First-principles data

Calculations on Cd1 Te1 (+2% equibiaxial strain in (111)) with vdW-DF2 yield an energy relative to the unstrained cell of 4.389 meV/atom and a mean in-plane stress, positive in tension of 0.980 GPa.
Calculations on Te1 Zn1 (uniaxial strain ∥ [111]: +1.5%, transverse dimensions constant) with PET-OMat-S (machine-learned potential) yield an energy relative to the unstrained cell of 1.564 meV/atom and a uniaxial stress, positive in tension of 1.100 GPa.